Calculated properties

[r2SCAN] rhombohedral La₃Pt₂ (213̄1) [R3̄, No. 148]: specific surface energy = 0.85 J m-2
[r2SCAN] monoclinic Na₃GdI₆ [C2, No. 5]: E_form = -1.54 eV/atom
[r2SCAN] monoclinic Ag₂CoO₅ (201̄) [C2/c, No. 15]: specific surface energy = 0.07 J m-2
[r2SCAN] tetragonal Ba₃Zr₂O₇ [I4/mmm, No. 139]: shear modulus = 70 GPa, Young's modulus E = 179 GPa